Computed values

## wurtzite aluminum nitride, defect pair of a C-on-N substitution and a Sc-on-Al substitution, charge 0, spin 1/2, about C3v symmetry, nucleus: N with 4 Al at 1.88 to 1.90 Å, 2.93 Å from the atom with the most spin, mean of 3 alike
HSE06 results
isotropic hyperfine parameter A$_{iso}$ of ¹⁴N: 6.17 MHz
dipolar hyperfine coupling T of ¹⁴N (A∥ = A$_{iso}$ + 2T): 2.48 MHz
quadrupolar coupling constant C$_{Q}$ for nitrogen-14: -0.10 MHz
asymmetry of the EFG tensor: 0.44
spin density integrated over the atom's Voronoi cell: 0.044 electrons
site-projected net spin of s character (PAW sphere): 0.003 electrons